When Ga5Sb4P [I-4] (temperature: 300) is calculated with Boltzmann equation in r2SCAN, the average lattice thermal conductivity at 300 K from the Boltzmann transport equation with r2SCAN is 18.74 W/m-K, the lattice thermal conductivity along the least conductive direction at 300 K (BTE, r2SCAN) is 18.30 W/m-K, the lattice thermal conductivity anisotropy ratio κ_max/κ_min at 300 K (BTE, r2SCAN) is 1.04, the average phonon broadening relative to mode frequency at 300 K from the BTE with the r2SCAN functional is 0.44 % and the proportion of κ_L due to wave-like phonon tunnelling at 300 K (Boltzmann equation, r2SCAN) is 0.33 %.
When rhombohedral Ti4ScSi2N8 [No. 166] is calculated with r2SCAN, from the optical spectrum, the free-carrier plasma energy is 3.36 eV.
When orthorhombic Cs2SnO3 (cesium stannate) [No. 63] (temperature: 300) is calculated with Boltzmann equation in r2SCAN, the mean phonon thermal conductivity at 300 K calculated with the r2SCAN functional is 1.23 W/m-K, the lattice thermal conductivity along the least conductive direction at 300 K (BTE, r2SCAN) is 0.61 W/m-K, the lattice thermal conductivity anisotropy ratio κ_max/κ_min at 300 K (BTE, r2SCAN) is 3.76, the average phonon broadening relative to mode frequency at 300 K from the BTE with the r2SCAN functional is 6.30 % and the proportion of κ_L due to wave-like phonon tunnelling at 300 K (Boltzmann equation, r2SCAN) is 18.00 %.
We ran r2SCAN meta-GGA on LiB12 [I-42m] (spin-orbit: if heavy) and found that its electron-phonon-coupling-weighted log-average phonon energy is 19.3 meV, its clean-limit λ_L (r2SCAN, SOC-corrected where applicable) is 127 nm, its r2SCAN superconducting coherence length in the clean limit, including any spin-orbit correction is 2 nm, its r2SCAN pairing gap variation over the Fermi surface, with spin-orbit correction if any is 20 % and its r2SCAN λ⟨ω²⟩ with spin-orbit correction where applied is 5818 meV².